DFT results

r²SCAN+rVV10 run on amorphous Al2O3 with 7.2×10¹⁴ OH/cm², reaction [CH3S]* + MoO2Cl2 → Cl* + [CH3S]MoO2Cl at a full inhibitor layer of methanethiol (bound by MeSH + OH* → CH3S* + H2O; 4.5 per nm²), less one molecule per cell,, A = 1.11 nm² per cell (remark: one patch of a glass that a learned potential made; the slab has a lower form) finished: Bader charge on the reacting Al atom in the transition state = 2.55 e, Bader charge on the reacting S atom in the transition state = -0.64 e, Bader charge on the reacting Mo atom in the transition state = 2.41 e, Bader charge on the reacting Cl atom in the transition state = -0.67 e
DFT (r2SCAN) run on In-Ga-Zn oxide (amorphous, 5:1:3 metal atomic ratio), O atom (bonded to 1 In, 1 Ga and 1 Zn; 3.04 Å from the defect) at an O vacancy holding one H (charge +1; as H on metal; the missing O was bonded to 2 In, 1 Ga and 1 Zn; nearest metals Ga at 2.0 Å, In at 2.3 Å, In at 2.5 Å, Zn at 2.5 Å and In at 3.4 Å) (remark: such values missed their lab check; a learned potential made the glass; the sign means little, as η is near 1) finished: C_Q(¹⁷O) = 5.67 MHz, asymmetry η_Q of the quadrupole coupling tensor = 0.93
one-shot HSE06 on r²SCAN+rVV10 orbitals and geometries run on freestanding (101)-oriented tetragonal ZrO2 (P42/nmc) thin film with a thickness of 5 cation layers, indices for (a, b, c) = (3.6, 3.6, 5.2) Å, 1 NH3(ads) per 45 Å² on each side (remark: this method missed its lab check; sensitive to the arrangement of H; the k-mesh can miss a band edge) finished: ionisation energy from the bulk band edge (mean of both faces) = 6.86 eV
DD-PBE0 run on H interstitial in an amorphous In-Zn mixed oxide (In:Zn = 1:5 by moles of metal), realization no. 6 of the 150-atom cell, electron chemical potential at the CBM, atomic reference ½H2 (remark: a learned potential made the glass; not checked against measurements; includes a lasting rearrangement of the glass) finished: E_form at the most stable site (OH beside 2 trapped e⁻, q = -1) = 0.20 eV
r²SCAN-D4//PBE0-D3(BJ) run on the gas-phase reaction Fe(acac)3 + H2O → Fe(OH)(acac)2 + Hacac, acac: acetylacetonato (remark: not checked against measurements; a ground state's spin is unsure) finished: ΔH_298K for the reaction = 54.2 kJ mol⁻¹
RPBE-D3//r²SCAN+rVV10 run on ZnEt2 adsorbed on bare AlN(10-10), molecular adsorbate, areal density 0.59 nm⁻² (remark: not checked against measurements; at best metastable, as a reacted form is lower in r2SCAN+rVV10) finished: adsorbate binding energy E_b (more negative = stronger binding) = -1.96 eV
one-shot HSE06 on r²SCAN+rVV10 orbitals and geometries run on m-Hf0.5Zr0.5O2 (001) slab in vacuum (P21/c, 6 cation layers), hafnium and zirconium occupying alternate planes, 2 H2O added to each face of the 27 Å² cell (remark: not checked against measurements) finished: formation energy relative to monoclinic P21/c bulk and gas-phase H2O at 0 K = 8.4 meV per cation, parent bulk phase energy with the monoclinic (P21/c) bulk set to zero = 0.1 meV per cation
PBEsol with a finer k-mesh on r²SCAN+rVV10 geometries run on a shorted capacitor of wurtzite Al0.67Sc0.33N (0001) between Mo(110) electrodes, 6 cation planes thick, ordered alloy with zigzag chains of the rarer cation, bcc Mo strained to fit the film, abrupt single-domain model (remark: the same calculation in r2SCAN+rVV10 missed its lab check; the film is so thin that its interfaces distort its middle; includes any change in the interface's bonding) finished: change in electron Schottky barrier height on polarization reversal (P away from minus toward the electrode) = -0.46 eV